With LAK on r2SCAN geometries, we obtain for an O atom (bonded to 2 Ga and 1 Zn; to 2 Ga and 2 Zn without the defect; 2.82 Å from the defect) at an O vacancy (charge +2; the missing O was bonded to 2 Ga and 1 Zn; nearest metals Ga at 2.5 Å, Zn at 2.7 Å, Ga at 2.7 Å, Ga at 2.9 Å and Ga at 3.1 Å) in amorphous 1:2:1 indium-gallium-zinc oxide (remark: such values missed their lab check; a learned potential made the glass) a ¹⁷O quadrupolar coupling constant C_Q of 1.87 MHz. Calculations on an O atom (bonded to 1 In, 1 Ga and 1 Zn; 3.28 Å from the defect) at an O vacancy with one H 3.9 Å away (charge -1; as H on metal; the missing O was bonded to 1 In, 2 Ga and 1 Zn; the metals nearest to the vacant site are Zn at 1.5 Å, Ga at 1.8 Å, Ga at 2.1 Å, Zn at 2.6 Å and In at 3.6 Å) in amorphous 2:3:1 indium-gallium-zinc oxide with LAK on r2SCAN geometries (remark: such values missed their lab check; a learned potential made the glass; metals trap two of the electrons, and in HSE06 such forms are almost never as stable as charge +1) yield a ¹⁷O quadrupolar coupling constant C_Q of 5.24 MHz. Calculations on an O atom (bonded to 1 In and 3 Zn; 2.81 Å from the defect) at interstitial H (charge -1; as H on metal; nearest metals Zn at 1.6 Å, Zn at 1.8 Å, Zn at 2.2 Å, Zn at 3.3 Å and Zn at 3.3 Å) in amorphous In-Zn oxide (In:Zn = 1:5) with DFT-r2SCAN (remark: such values missed their lab check; a learned potential made the glass; usually not the lowest form at this charge; includes a lasting rearrangement of the glass) yield a ¹⁷O quadrupolar coupling constant C_Q of -1.70 MHz and an asymmetry η_Q of the quadrupole coupling tensor of 0.62. With LAK on r2SCAN geometries, we obtain for an O atom (neighbours In at 2.11 Å (which has 6 O), In at 2.11 Å (4 O), In at 2.12 Å (5 O), In at 2.44 Å (6 O); 2.63 Å from the defect) at interstitial H (charge -1; as H on metal; nearest metals In at 1.8 Å, In at 1.9 Å, In at 3.0 Å, In at 3.4 Å and Zn at 3.7 Å) in amorphous In-Zn oxide (In:Zn = 2:1) (remark: such values missed their lab check; a learned potential made the glass; usually not the lowest form at this charge; includes a lasting rearrangement of the glass) a ¹⁷O quadrupolar coupling constant C_Q of 2.96 MHz and an asymmetry η_Q of the quadrupole coupling tensor of 0.57. Calculations on an O atom (bonded to 1 In and 2 Ga at 1.98 to 2.05 Å) in amorphous InGaO_x (In/Ga = 2/1) (sample 8, generated by quenching, no defect introduced) with HSE06 on r2SCAN geometries (remark: such values missed their lab check; a learned potential made the glass) yield a ¹⁷O quadrupolar coupling constant C_Q of 5.43 MHz. With DFT-r2SCAN, we obtain for an O atom (bonded to 3 In and 1 Ga; to 3 In without the defect; 3.62 Å from the defect) at interstitial H (charge +1; as a hydroxyl; nearest metals Ga at 2.3 Å, Ga at 2.6 Å, In at 2.7 Å, Zn at 3.2 Å and In at 3.2 Å) in amorphous 4:1:1 indium-gallium-zinc oxide (remark: such values missed their lab check; a learned potential made the glass) a ¹⁷O quadrupolar coupling constant C_Q of -1.46 MHz and an asymmetry η_Q of the quadrupole coupling tensor of 0.68. Calculations on an O atom (bonded to 3 Ga at 1.88 to 1.94 Å) (the lower in coupling of 2 such) in glassy Ga2O3 (sample 7, generated by quenching, no defect introduced) with DFT-r2SCAN (remark: such values missed their lab check; a learned potential made the glass) yield a ¹⁷O quadrupolar coupling constant C_Q of 6.02 MHz and an asymmetry η_Q of the quadrupole coupling tensor of 0.08. Calculations on an O atom (bonded to 3 Ga at 1.88 to 1.90 Å) in amorphous Ga-Zn oxide (Ga:Zn = 2:1) (defect-free, quenched sample 7) with HSE06 on r2SCAN geometries (remark: such values missed their lab check; a learned potential made the glass) yield a ¹⁷O quadrupolar coupling constant C_Q of 6.08 MHz. Calculations on an O atom (bonded to 3 In and 1 Zn; 3.17 Å from the defect) at interstitial H (charge -1; as a hydroxyl; nearest metals Zn at 2.3 Å, In at 2.4 Å, In at 2.5 Å, In at 3.0 Å and In at 3.2 Å) in amorphous 3:1:1 indium-gallium-zinc oxide with LAK on r2SCAN geometries (remark: such values missed their lab check; a learned potential made the glass; it may ionize in a larger cell; metals trap two of the electrons, and in HSE06 such forms are almost never as stable as charge +1; the sign means little, as η is near 1) yield a ¹⁷O quadrupolar coupling constant C_Q of -2.05 MHz. Calculations on an O atom (bonded to 3 In; 3.79 Å from the defect) at an O vacancy holding one H (charge -1; as H on metal; the missing O was bonded to 3 In; nearest metals In at 1.7 Å, In at 1.9 Å, In at 2.3 Å, Zn at 3.0 Å and In at 3.8 Å) in amorphous InZnO_x (In/Zn = 5/1) with LAK on r2SCAN geometries (remark: such values missed their lab check; a learned potential made the glass; it may ionize in a larger cell; metals trap two of the electrons, and in HSE06 such forms are almost never as stable as charge +1) yield a ¹⁷O quadrupolar coupling constant C_Q of 4.05 MHz. With HSE06 on r2SCAN geometries, we obtain for an O atom (bonded to 3 Ga and 1 Zn at 1.85 to 2.45 Å) in amorphous GaZnO_x (Ga/Zn = 5/1) (sample 3, generated by quenching, no defect introduced) (remark: such values missed their lab check; a learned potential made the glass) a ¹⁷O quadrupolar coupling constant C_Q of 4.10 MHz. With LAK on r2SCAN geometries, we obtain for an O atom (bonded to 3 Ga; 3.34 Å from the defect) at interstitial H (charge -1; as a hydroxyl; nearest metals Ga at 2.5 Å, Ga at 2.6 Å, In at 2.9 Å, In at 3.1 Å and Ga at 3.3 Å) in amorphous InGaO_x (In/Ga = 1/2) (remark: such values missed their lab check; a learned potential made the glass; it may ionize in a larger cell; metals trap two of the electrons, and in HSE06 such forms are almost never as stable as charge +1) a ¹⁷O quadrupolar coupling constant C_Q of 4.22 MHz. With LAK on r2SCAN geometries, we obtain for an O atom (bonded to 1 In and 3 Zn; 2.85 Å from the defect) at an O vacancy holding one H (charge +1; as H on metal; the missing O was bonded to 2 In and 2 Zn; nearest metals Zn at 1.9 Å, Zn at 2.2 Å, In at 2.4 Å, In at 2.4 Å and Zn at 3.1 Å) in amorphous In-Zn oxide (In:Zn = 1:3) (remark: such values missed their lab check; a learned potential made the glass) a ¹⁷O quadrupolar coupling constant C_Q of -3.00 MHz. Calculations on an O atom (bonded to 1 Ga and 2 Zn; 2.50 Å from the defect) at an O vacancy (charge 0; the missing O was bonded to 2 Ga and 1 Zn; nearest metals Ga at 1.2 Å, Ga at 1.6 Å, Zn at 2.1 Å, Zn at 2.8 Å and Ga at 3.2 Å) in amorphous Ga-Zn oxide (Ga:Zn = 1:1) with HSE06 on r2SCAN geometries (remark: such values missed their lab check; a learned potential made the glass; the sign means little, as η is near 1) yield a ¹⁷O quadrupolar coupling constant C_Q of 4.56 MHz. Calculations on an O atom (bonded to 1 In, 1 Ga and 1 Zn at 1.79 to 2.20 Å) in amorphous In-Ga-Zn oxide (In:Ga:Zn = 5:1:3) (defect-free, quenched sample 5) with HSE06 on r2SCAN geometries (remark: such values missed their lab check; a learned potential made the glass) yield a ¹⁷O quadrupolar coupling constant C_Q of -5.24 MHz. Calculations on an O atom (bonded to 4 Zn at 2.02 to 2.06 Å) in amorphous 1:3:6 indium-gallium-zinc oxide (sample 8, generated by quenching, no defect introduced) with HSE06 on r2SCAN geometries (remark: such values missed their lab check; a learned potential made the glass) yield a ¹⁷O quadrupolar coupling constant C_Q of -1.53 MHz.